Calculated properties

Compound; Symmetry; Case; Theory; Remark; Result
monoclinic HfO2; P2_1/c; Cu_i-Ba_Hf pair, charge 0, spin 1/2, about C1 symmetry, nucleus: O with 1 Cu at 1.93 Å and 3 Hf at 2.11 to 2.22 Å, 1.93 Å from the atom with the most spin; HSE06; -; local p-channel spin population (PAW-sphere projection) 0.079 electrons
HfO2/SiO2 on Si(001); -; "O vacancy (charge 0; 2.5 Å into the amorphous SiO2 from the Si/SiO2 interface at the channel's lower face; nearest its centre are O at 2.0 Å, O at 2.4 Å and Si at 2.6 Å) in a stack"; PBEsol on HSE06 geometries; "atoms' shifts narrowly missed their lab check; one small model of the interface; atoms move off their sites"; "defect-induced O 1s BE shift in the initial-state approximation (one atom, 2.0 Å from the defect center) 0.09 eV; defect-induced O 1s BE shift in the initial-state approximation (one atom, 2.4 Å from the defect center) 0.04 eV; defect-induced Si 2p BE shift in the initial-state approximation (one atom, 2.6 Å from the defect center) -0.43 eV; defect-induced O 1s core-level binding energy shift (initial-state approximation, single atom at 2.7 Å from the defect centre, lower-valued of 2 groups there) -0.06 eV; defect-induced O 1s XPS binding energy shift in the initial-state approximation for the one atom of the higher-valued of 2 types located 2.7 Å from the center of the defect 0.07 eV; defect-induced O 1s BE shift in the initial-state approximation (one atom, 2.8 Å from the defect center) -0.16 eV"
Ni3Si; Pm-3m; point defect Ga_Si, element-rich limits at μ_i = μ_i(pure element) or where a vacancy formation energy reaches zero, other compounds neglected; optB86b-vdW on r²SCAN geometries; not checked against measurements; "dissolution energy of Ga from bulk Ga (Ni-rich) -1.23 eV; dissolution energy of Ga from bulk Ga (Si-rich) 0.58 eV"
Si2CN4; Aea2; interstitial Cl; r2SCAN; "the spin is unsure; a lower state may be missing; this charge state isn't settled"; Cl local moment for q = 0 (PAW sphere) 0.48 Bohr magnetons
interfacial N dangling bond backed by two Ga and one Al, with F added, in Si3N4 on the polar faces of Al0.25Ga0.75N; -; distance from interface 2 1.0 Å, within Al0.25Ga0.75N, (000-1) N-face in contact with Si3N4; HISS; "one site in one model; a nearby site is lower; a lower state of another sort isn't counted; the site was built around H, so may be tight; a lower structure may be missing; the passivant doesn't stay bonded at the defect; the defect moves or rebonds away from this site; its depth differs with its charge; not checked against measurements"; binding energy with respect to atomic F (positive = exothermic binding), q = 0 → 0 3.56 eV
β-Si3N4 (0001) covered by 6.0 F and 6.0 NH per square nanometre; -; "Cl atom (bonded to Al; one of 3 alike) of intact adsorbed AlCl3, coverage = 0.67/nm2"; PBEsol ΔSCF on r²SCAN+rVV10 geometries; not checked against measurements; chemical shift ΔE_b of the chlorine 2p3/2 binding energy relative to chlorine bonded to aluminum in AlCl3 vapour -1.82 eV
cluster of 5 Sn atoms on W(110) precovered with 0.5 ML of O at threefold sites in a (2×1) pattern; -; lowest total energy among the structures sampled, no cluster-surface reaction; RPBE; "the same calculation in r2SCAN+rVV10 missed its lab check; a larger cell may hold a lower, longer shape; the flat form isn't level"; E_(N−1) + E_1 − E_N (adsorbed clusters and isolated adatom) 0.00 eV
amorphous solid Ta72Al18C10; -; quenched from the melt, no thermal motion; PBEsol + Kubo-Greenwood; "the same calculation in r2SCAN missed its lab check on glasses; a learned potential made the glass"; ρ_0 156 uOhm cm
3C-SiC (F-43m) with V on 1.56% of the Si sites (7.6×10²⁰ cm⁻³); -; periodic array of neutral dopants, at the undoped r2SCAN lattice, site symmetry -42m, no spin-orbit coupling; TASK on r²SCAN geometries; "not checked against measurements; another form is close in energy, and other methods may prefer it"; "V d-band center (majority spin, in the conduction band) relative to the valence band maximum 3.18 eV; lower band edge of the majority-channel V d resonance in the conduction band with respect to the VBM 2.71 eV; majority-spin V d CB resonance, upper edge above E_v 3.87 eV; occupation of the majority-spin V d level in the conduction band 0.0 %; V-projected weight of the spin-majority V d states in the conduction band 44 %"
V2AlC; P6_3/mmc; Bi diffusion by exchange with a vacancy, Al-site substitutional–vacancy pair, vacancy also on the Al site; PBEsol on r²SCAN geometries; "the same calculation in r2SCAN missed its lab check; may not be converged with the cell's size; diffusion in real samples may be far faster"; activation energy for diffusion including the vacancy formation energy relative to bulk aluminum 3.20 eV
a-In-Ga-O (cation ratio In:Ga = 2:1); -; "O atom (bonded to 3 In and 1 Ga; 3.35 Å from the defect) at an O vacancy (charge 0; the missing O was bonded to 3 In; nearest metals In at 1.6 Å, In at 1.9 Å, In at 2.3 Å, In at 3.3 Å and In at 3.5 Å)"; r2SCAN; "such values missed their lab check; a learned potential made the glass"; "oxygen-17 quadrupolar coupling C_Q -4.06 MHz; η_Q 0.26"
ZnSe (F-43m) with Cu on 6.25% of the Zn sites (1.4×10²¹ cm⁻³); -; periodic array of neutral dopants, at the undoped r2SCAN lattice, no spin-orbit coupling; TASK on r²SCAN geometries; "not checked against measurements; its carriers are neither clearly free nor bound; the valence band edge is ill-defined"; "mean majority-channel Cu-d state energy in the valence band, E − E_VBM -0.33 eV; bottom of the majority-spin Cu d level in the valence band (above the valence band edge) -0.60 eV; top of the majority-spin Cu-d-derived valence-band states above the valence band maximum -0.04 eV; filling of the majority-spin Cu d level in the valence band 100 %; share on Cu of the majority-spin Cu d level in the valence band 37 %"
Re_2 cluster on the clean GaN(10-10) surface; -; not reacted with the substrate; rev-vdW-DF2; "the same calculation in r2SCAN+rVV10 missed its lab check; rests on an intact structure that is metastable against reacting with the surface"; E(heaped or upright) − E(flat-lying) 1.35 eV
post-reactive complex for TaH(CH3)3Cl + SiH4 → TaH2(CH3)3 + SiH3Cl (ligand exchange, gas phase); -; spin singlet; ωB97X-D3(BJ); -; "r(Si–Cl) for the bond made in the reaction 2.11 Å; Mayer bond order of the new Si–Cl bond made by the reaction 1.03"
polar orthorhombic (Pca21) ZrO2 with Ba on 6.25% of the cation sites and compensating vacancies on 3.12% of the O sites; -; ε = +2% (biaxial), (001) film, Zr30Ba2O62 SQS supercell, uniform P reversal, oxygen moving across the cation planes via a Pbcm structure; r²SCAN+rVV10; -; "mean distance moved by the anions relative to the cations 0.710 Å; path-averaged dynamical charge of the anion -2.08 e"
Y on Cu's site in amorphous Cu50Ta50; -; mean over sites; PBEsol on r²SCAN geometries; "not checked against measurements; a learned potential made the glass; only 2 sites gave a value"; site-substitution energy against elemental bulk Y and Cu 1.43 eV
rutile SnO2; -; point defect W_Sn, charge +1, spin 1/2, about D2h symmetry, nucleus: Sn with 6 O at 2.05 to 2.10 Å, 3.22 Å from the atom with the most spin, mean of 2 alike; r²SCAN on HSE06 geometries; "sensitive to the k-mesh; the isotropic part lacks core polarization"; "isotropic ¹¹⁹Sn hyperfine coupling constant A_iso -1611 MHz; A_dip(¹¹⁹Sn) (A∥ = A_iso + 2A_dip) -16.6 MHz"
gaseous Mo(NtBu)2Me; -; name: bis(tert-butylimido)(methyl)molybdenum; G0W0@ωB97X-D3(BJ)//ωB97X-D3(BJ); not checked against measurements; "binding energy of occupied level 19 counted down from the HOMO, degenerate levels counted once 17.5 eV; binding energy of occupied level 20 counted down from the HOMO, degenerate levels counted once 21.2 eV; binding energy of occupied level 21 counted down from the HOMO, degenerate levels counted once 22.2 eV; binding energy of occupied level 22 counted down from the HOMO, degenerate levels counted once 22.6 eV; binding energy of occupied level 23 counted down from the HOMO, degenerate levels counted once 26.4 eV"
Au_2 cluster on the clean RuO2(110) surface; -; most favorable stacked or standing-up configuration; PBEsol; the slab's magnetism may be an artefact; "shortest Au-Au bond length in the cluster 2.46 Å; shortest interatomic distance to O in the surface 2.16 Å; sum of the Bader charges of the cluster atoms 0.07 e; cluster-projected net spin moment, Hirshfeld scheme 0.0 Bohr magnetons; cluster–support adhesion energy, E_adh (gas-phase cluster fixed in the adsorbed geometry as reference, positive for binding) 1.40 eV"
a single Al adatom on Al(111) with Cr in a quarter of its top layer; -; -; PBEsol; the added element's arrangement is assumed; "nearest Al neighbor distance in the transition-state geometry of the most favorable hop 2.63 Å; h_TS of the easiest hop (zero at the clean surface's outermost atom) 2.01 Å; Bader charge at the saddle point of the lowest-barrier hop 0.10 e; absolute Hirshfeld spin moment of the adatom at the saddle point of the easiest hop 0.01 Bohr magnetons"
single adsorbed titanium atom on (110)-oriented molybdenum strained 1.5% in biaxial tension; -; -; PBEsol; not checked against measurements; hopping barrier along the easiest diffusion direction 0.313 eV
a 2-atom Co cluster on bare C54-TiSi2(001); -; lowest form found, including any reaction with the surface; r²SCAN+rVV10; "this method missed its lab check; may include a change of the surface itself; it reacts with the surface, and a lower structure may well be missing; the thin slab distorts; the surface is metastable, as it has a lower form; the reference is hcp Co, though this method puts fcc lower"; per-atom energy with the bulk metal as zero -0.43 eV
GaP; F-43m; Ga-site Ni in the core of the 90° Ga-core Shockley partial, Burgers vector 1/6⟨112⟩, line along ⟨110⟩, glide plane (111), core structure: glide set, with the double-period reconstruction, one defect per 15.4 Å of line; r2SCAN; this method missed its lab check in Si; "dislocation binding energy with the Fermi level at the middle of the band gap, positive if attractive, defect charge -1 in the bulk and 0 at the dislocation core 0.52 eV; defect–dislocation interaction energy at defect charge q = 0, with attraction counted as positive 0.97 eV; defect–dislocation interaction energy at defect charge q = -1, with attraction counted as positive -0.25 eV"
near-interfacial V_Si center in a Si3N4-on-Si(001) stack; -; 3.8 Å into the Si from interface 1, at a site bonded to 4 Si; r2SCAN; "one site in one model; shallow levels aren't counted; the defect moves or rebonds away from this site; includes a wider rearrangement of the stack; the carrier is trapped on other atoms nearby; its rebonding leaves an atom further out short of a bond"; "equilibrium trap charge state with E_F at E_v of Si 0.00 e; q at E_F = E_CBM of Si -2 e"
cubic Y2O3; Ia-3; point defect Al_Y, charge +2, spin 1, on the Y site with 6 O at a mean 2.28 Å, about C2 symmetry, nucleus: O with 1 Al at 1.85 Å and 3 Y at 2.43 to 2.66 Å, 2.81 Å from the atom with the most spin, mean of 2 alike; HSE06; -; "oxygen-17 hyperfine interaction tensor eigenvalue closest to zero 3.04 MHz; intermediate-magnitude principal value of the ¹⁷O hyperfine tensor -4.87 MHz; largest-magnitude principal value of the ¹⁷O hyperfine tensor -14.9 MHz; core spin-polarisation contribution to A_iso(¹⁷O) 7.12 MHz"
fully strained Al0.25Ga0.75N on (0001) GaN; -; "N atom (bonded to 1 Al at 1.90 Å and 3 Ga at 1.94 to 1.97 Å; 3.2 Å from the defect's centre; 1.6 Å into the Al0.25Ga0.75N from the interface at the N face (000-1) of GaN) at an N vacancy (charge +1; 1.6 Å into the Al0.25Ga0.75N from the interface at the N face (000-1) of GaN) in a stack"; PBEsol ΔSCF on HSE06 geometries; "atoms' shifts narrowly missed their lab check; one small model of the interface; the alloy is an ordered stand-in"; "E_B(N 1s, with defect) − E_B(N 1s, same atom without defect) 0.37 eV; initial-state term of ΔE_B(N 1s) relative to the same atom in the defect-free model 0.49 eV; final-state (screening) contribution to the N 1s binding energy shift relative to the same atom in the defect-free structure -0.12 eV"
SiO2 on relaxed Si0.25Ge0.75(001); -; "Ge atom (bonded to 2 Si at 2.42 to 2.48 Å and 1 Ge at 2.51 Å; 0.0 Å from the defect's centre; 0.9 Å into the Si0.25Ge0.75 from the interface) at a Ge dangling bond (backed by two Si and one Ge) (charge -1; 0.9 Å into the Si0.25Ge0.75 from the interface) in a stack"; r²SCAN ΔSCF on HSE06 geometries; "atoms' shifts narrowly missed their lab check; one small model of the interface; the alloy is an ordered stand-in"; E_B(Ge 2p, with defect) − E_B(Ge 2p, same atom without defect) -1.27 eV
zinc blende GaN with Be on 25% of the cation sites and Zr on 25% of the cation sites; -; stress-free, one quasi-random Ga24Be12Zr12N48 cell; HSE06 on r²SCAN+rVV10 geometries; not checked against measurements; energy relative to the wurtzite-type (B4) structure 93.8 meV per formula unit
CuAu-I ordered In0.5Ga0.5As; -; point defect Au_Ga, spin magnetic moments of 0 and 1 μB in charge states 0 and -1, respectively; DD-r²SCAN + one-dimensional multiphonon theory with HSE06 coupling; "the spin is unsure; from an extrapolated curve; other routes probably dominate; depends on where the coupling is taken; such values missed their lab check badly, and real capture can be far faster"; direct MPE hole capture cross section at 300 K (initial charge -1) 1.6e-20 cm²
adsorbate-free wurtzite-structure ZnO(10-10); -; ordered monolayer of the thiol C12H10S (R-SH → RS* + H*, R = biphenyl-4-yl, H* on a surface anion), packing density 3.98 molecules/nm², 2 per supercell; optB88-vdW on rev-vdW-DF2 geometries; "this kind of calculation missed its lab check; such changes were mostly too negative"; coating-induced work function change Δφ from the vacuum level shift under flat-band conditions -0.52 eV
sapphire (Al2O3); -; Y_Al-F_O pair, lowest-energy configuration for each charge state; HSE06; not checked against measurements; "minimum eigenvalue of the elastic dipole tensor P(q = -1), electron chemical potential at the VBM (positive for a defect that expands the host) 13.0 eV; second-largest principal value of the elastic dipole tensor P_ij at q = -1 with the Fermi level at the valence band edge (positive sign for expansion) 34.4 eV; largest principal elastic dipole component, q = -1, Fermi level referenced to and set at the VBM (positive sign for lattice dilation) 44.5 eV"
BH3 on Ru(0001) with 1.3 hfac nm⁻² preadsorbed; -; 1.59 nm² cell, hfac: hexafluoroacetylacetonate; rev-vdW-DF2; -; "shortest B–Ru bond length between adsorbate and surface 2.15 Å; shortest H–Ru bond length between adsorbate and surface 1.85 Å; adsorbate B–H bond length 1.31 Å"